First-principles data

Al2Be16Si2C11 (space group P-3m1, no. 164) | r²SCAN | average volume per atom 7.8 Å^3/atom
FeMnCsSe3 (space group C2221, no. 20) | r²SCAN+rVV10 | average volume per atom 27.0 Å^3/atom